First-principles data

DFT (r2SCAN) gives Mn4 Ti1 W3 (Im3̄m) a bulk modulus B0 of 286 GPa. DFT (r2SCAN) predicts that Ag1 Ni2 Y6 (Immm) has a ΔHf of -0.2 eV atom⁻¹. G0W0 from r²SCAN predicts that Al3 C3 Sc1 (Pnma) (start: r²SCAN) has a minimum direct G0W0 band gap (r2SCAN starting point) of 1.16 eV and a lowest direct bandgap relative to the fundamental bandgap (one-shot GW from r2SCAN) of 0.10 eV. DFT (r2SCAN) gives the Ge1 O4 Pd1(321) surface (I4₁md) (remark: may be polar) an E_surf of 1.6 J m-2.